DFT results

2H-AlN, Al vacancy neighboring a Sc substitutional on Al (V_{Al}–Sc_{Al}), charge -1, spin 1, about Cs symmetry, nucleus: Sc with 5 N at 1.96 to 2.73 Å, part of the defect, 4.32 Å from the atom with the most spin by DFT-HSE06 (remark: transition-metal guests' couplings missed their lab check) → A(⁴⁵Sc) principal value of smallest magnitude -0.45 MHz, scandium-45 principal hyperfine parameter of second-largest magnitude -1.82 MHz, largest-magnitude principal ⁴⁵Sc HFCC -2.62 MHz, ⁴⁵Sc hyperfine A_iso (core-polarization term) -0.21 MHz
monoclinic HfO2 in P21/c, Sc substitutional on Hf neighboring a N substitutional on O (Sc_{Hf}–N_{O}), charge -1, spin 1/2, on the O site with 4 Hf at a mean 2.20 Å, about C1 symmetry, nucleus: Sc with 6 O at 2.02 to 2.24 Å and 1 N at 2.53 Å, part of the defect, 2.53 Å from the atom with the most spin by DFT-HSE06 (remark: transition-metal guests' couplings missed their lab check; this charge is never the stable one) → A(⁴⁵Sc) principal value of smallest magnitude -4.06 MHz, scandium-45 principal hyperfine parameter of second-largest magnitude -4.38 MHz, largest-magnitude principal ⁴⁵Sc HFCC 15.1 MHz, ⁴⁵Sc hyperfine A_iso (core-polarization term) -2.35 MHz